Neutral V<sub>Mg</sub> in Mg<sub>3</sub>ZnO<sub>4</sub> (Pm-3m) (periodic cell with 32 atoms) was studied in PBE+D3(BJ) (remark: doubtful: the moment doesn't fit the electron count, so bands are partly filled on this k-mesh), where its total magnetization of the cell equals 0.847 μB and its largest on-site spin moment equals 0.053 μB.
Within MACE-MPA-0+D3(BJ) (machine-learned potential), Sb<sub>Se</sub> (site 5 of 7) in Al<sub>8</sub>Se<sub>7</sub>S (Pm) (1 of 14 replaced) is found to have an energy of substitution of 2.3 eV.
Ge<sub>2</sub>Sb<sub>2</sub>Se<sub>5</sub>(010) (Cm) (t<sub>film</sub> = 11.2 Å) was studied in r2SCAN, where its IP equals 4.5 eV.
Within HSE06@PBE, a neutral Se interstitial in Zn6S5Se (P3m1) (36-atom cell) is found to have a calculated max. energy gap near E<sub>F</sub> of 1.895 eV and a calculated HOMO-LUMO gap of 1.895 eV.